Calculated properties

[r2SCAN] CaAgFeF6 (P-31c): largest local magnetic moment (spin contribution) = 4.290 μB
[revTPSS] EuYN2 (P-6m2), at 5 GPa: magnetic moment per atom = 1.50 μ_B/atom
[PBEsol] TiWO5 (Pmc2_1): electron effective mass = 0.98 mₑ
[HSE06@PBE] Li8SnO6 (R-3): calculated smallest valence-to-conduction band gap at the same k-point = 5.821 eV
[optB86b-vdW] Cd3P2 (Pn-3m) (remark: doubtful): electronic DOS in a window of about ±0.2 eV centered on the Fermi energy = 0.096 states/eV per atom
[rev-vdW-DF2] FeWS3Se (P3m1), at 1.5 GPa: lattice constant a = 3.210 Å, c-axis length = 11.49 Å, ρ = 6.717 g/cm3, avg. NN distance rNN = 2.365 Å, shortest Fe–neighbor distance in the first coordination shell = 2.264 Å, distance from Fe to its farthest first-shell neighbor = 2.266 Å
[SevenNet-0+D3(BJ) (machine-learned potential)] MgZnF4 (P-42_1m): K0 = 99 GPa
[PBE0] Ga3Al2AsSb4 (Imm2): calculated bandgap = 1.64 eV
[SCAN] Ag2AuNbO4 (P-6m2) (remark: doubtful: the k-mesh, or the interpolation on it, may be too coarse): electronic DOS in a window of about ±0.2 eV centered on the Fermi energy = 0.156 states/eV per atom
[PBEsol] InAlAsP (Pmm2): distance from As to its farthest first-shell neighbor = 2.597 Å
[r2SCAN] Pd8Ge3Si (P-6m2), on the lattice of Ni8Ge3Si: avg. NN distance rNN = 2.353 Å, average Pd-site bond length (first coordination sphere) = 2.550 Å
[PBE+D3(BJ)] Be3CS (P3m1), -3.6% biaxial strain in the (0001) plane: softest optical mode frequency at q = 0 (negative if unstable) = 140.4 1/cm, one-third of the trace of the high-frequency dielectric tensor = 9.030